1. N occupying the oxygen site in a-InGaZnO₄, first shell of the O site before the defect is introduced: Zn at 1.91 Å, In at 2.09, 2.18 and 2.27 Å: DFT-r2SCAN (remark: a learned potential made the glass; not checked against measurements, and a related check on crystals missed; a single hole may be bound too weakly; one site in one model) (0/-1) CTL below the CBM 0.86 eV, acceptor ionization energy (0/-1) 0.69 eV